DFT results

With r2SCAN, we obtain for the magnesium tungsten nitride Mg₃W₇N₁₂ (R3̄, No. 148) a modulus of rigidity (G) of 212 GPa and a Young's modulus E of 507 GPa.
Calculations on the gallium titanium sulfide Ga₂TiS₄ (P3̄m1, No. 164) with r2SCAN+rVV10 yield a density ρ of 3.69 g/cc, an energy above the convex hull of competing phases of 75 meV atom⁻¹, a cohesive energy per atom of 4.36 eV/atom and a DOS at EF of 0.16 per eV per atom.
Calculations on Sr₈Ru₄WTeO₂₄ (P1̄, No. 2) with r2SCAN yield a magnetization M of 0.00 μB/atom.
With r2SCAN, we obtain for the chromium telluride Cr₃Te₄ (C2/m, No. 12) a density ρ of 6.31 g/cc, an energy above the convex hull of competing phases of -14 meV atom⁻¹, a cohesive energy per atom of 3.25 eV/atom and a DOS at EF of 0.32 per eV per atom.
Calculations on MgZnAlNbO₆ (R3, No. 146) with r2SCAN yield a density ρ of 5.04 g/cc and a cohesive energy per atom of 5.77 eV/atom.
Calculations on the iron tungsten nitride FeWN₂ (P6₃/mmc, No. 194) with r2SCAN yield a mean atomic volume of 9.8 Å^3/atom.
With r2SCAN, we obtain for the (101) surface of CsRbKAuPb3Sn (Pc) an E_surf of 0.20 J/m2.
Calculations on Nd2PdPb (P42/mnm) with r2SCAN (remark: 4f moments left out) yield a magnetization M of 0.00 μB/atom.
Calculations on the barium hafnium iridium oxide Ba₂HfIrO₆ (R3̄m, No. 166) with r2SCAN yield a magnetization M of 0.00 μB/atom.
With the RPA on the bulk modulus (on r2SCAN's orbitals), we obtain for AlB2-type TiB₂ (P6/mmm, No. 191) a bulk modulus in the random-phase approximation of 252 GPa. In the lab, it shows a bulk modulus of 244 GPa.
Calculations on CuFePtCr2Te4 (P3m1) with r2SCAN yield a density ρ of 7.08 g/cc, a cohesive energy per atom of 3.53 eV/atom and a DOS at EF of 0.304 per eV per atom.
With HSE06, we obtain for Si₂OI₆ (R3̄, No. 148) a calculated minimum direct band gap of 3.90 eV.
Calculations on the strontium calcium hydride SrCa₂H₆ (Pnma, No. 62) with r2SCAN yield a mass loss as H₂ in the first decomposition step of 1.16 %.
Calculations on the magnesium zirconium telluride MgZrTe₃ (R3̄, No. 148) with r2SCAN+rVV10 yield a magnetization M of 0.00 μB/atom.
Calculations on a (111) slab of Mn-Cu-Ga compound Mn₂CuGa (P4/mmm, No. 123) with r2SCAN yield an E_vac − EF of 4.43 eV.
With DD-RSH-CAM, we obtain for MgS (P63/m) a calculated DD-RSH-CAM Eg(min. direct) − Eg(fundamental) of 0.02 eV.